First-principles data

We ran HISS on a 2D sheet of MoTlOI4 (space group C2) (3-layer-thick film) (remark: not the ground state) and found that its calculated band gap is 1.41 eV.

When Mo substituting for Nb (site 2 of 2) in Ti2Si3Nb2C7 (space group Cm) (1 in 6) is calculated with r2SCAN, the lattice constant a is 5.583 Å, the lattice constant b is 3.223 Å, the lattice constant c is 19.05 Å, the mean distance from the doped site to its 4 nearest neighbours is 2.036 Å and the change in volume per atom is -0.597 %.

When the (001) face of Li9BiSb2 (space group Immm) (6.9 Å thick film) is calculated with r2SCAN, the electron affinity is 3.31 eV.

We ran r2SCAN on La4Se3S5 (space group P1) and found that its volume is 24.4 Å³/atom.